Computed values

crystal; system; theory; remark; result
pristine (110) face of NiAl; ordered monolayer of the phosphonic acid C7H9O3P (R-PO(OH)2 → RPO3H* + ½ H2, R = benzyl); optB88-vdW on rev-vdW-DF2 geometries; this kind of calculation missed its lab check; packing density with the lowest energy per molecule (out of 3.46 and 4.33) 3.46 molecules/nm²
bare (001)-oriented monoclinic ZrO2 surface; ordered monolayer of the amine C18H39N (R-NH2 → RNH2*, R = octadecyl); rev-vdW-DF2; "this kind of calculation missed its lab check; at one density or more, includes a rearrangement of the surface"; packing density with the lowest energy per molecule (out of 2.48 and 3.73) 3.73 molecules/nm²
bare Pt(111); ordered monolayer of the amine C8H19N (R-NH2 → RNH2*, R = octyl); r2SCAN+rVV10 on rev-vdW-DF2 geometries; this kind of calculation missed its lab check; packing density with the lowest energy per molecule (out of 3.75, 4.28 and 5) 3.75 molecules/nm²
clean Au(111); ordered monolayer of the phosphonic acid C6H2F5O3P (R-PO(OH)2 → RPO3H* + ½ H2, R = pentafluorophenyl); BEEF-vdW on rev-vdW-DF2 geometries; "this kind of calculation missed its lab check; without the herringbone reconstruction"; packing density with the lowest energy per molecule (out of 2.75, 3.43 and 3.92) 3.92 molecules/nm²